Formula, Symmetry, System, Functional, Remark, Result
chalcopyrite copper gallium sulfide, -, "Bi at the S position, 1/16 substitution", r²SCAN+rVV10, doubtful: it includes the strain energy of another functional's geometry, substitution energy 3.10 eV
orthorhombic TaTi2Si6, "C222, #21", "vanadium at the Ta position, 1/4 substitution", rev-vdW-DF2, -, density of states within about 0.4 eV of the Fermi energy 0.332 states/eV per atom
tetragonal AlNi2Nb, "P4/mmm, #123", -, r2SCAN, -, cell length a 2.771 Å; unit-cell edge length c 6.695 Å
tetragonal Pd2CaPAs, "I4mm, #107", "Si at the As position, 1/9 substitution", AM05, doubtful: it includes the strain energy of another functional's geometry, substitution energy -0.47 eV
SrCa2O3, P-3m1, -, PBEsol, without LO-TO splitting, highest Γ-point phonon frequency 492 1/cm
monoclinic Al4Ga2N3P3, "Cm, #8", -, DD-RSH-CAM, -, calculated max. energy gap near E_F 1.170 eV; calculated energy separation between the highest filled and lowest empty states 1.170 eV
SnAlBaH, -, "(11-20)-oriented slab, film thickness ~11 Å, plane indexed on the ordered lattice, I replacing the outermost H atoms", r2SCAN, -, VBM depth below vacuum 4.35 eV
orthorhombic SrKBr3, "Cmcm, #63", -, HSE06, -, V/N 36.4 Å3/atom
Bi2O2Se, I4/mmm, "Sb substituting for Bi, 1 in 18", HISS, -, calculated max. energy gap near E_F 1.754 eV; calculated energy separation between the highest filled and lowest empty states 1.754 eV
tetragonal Pd2Ti, "I4/mmm, #139", "Cd at the Ti position, 1/9 substitution", r2SCAN, -, density of states within about 0.4 eV of the Fermi energy 0.590 states/eV per atom
tetragonal Al4CuTi5(101) slab, "P4/mmm, #123", film thickness 8.3 Å, HSE06, doubtful: it includes the strain energy of another functional's geometry, surface formation energy 2.25 J m⁻²
AlB2-type tantalum diboride(10-11) slab, -, film thickness 4.1 Å, r²SCAN+SOC, -, surface formation energy 1.89 J m⁻²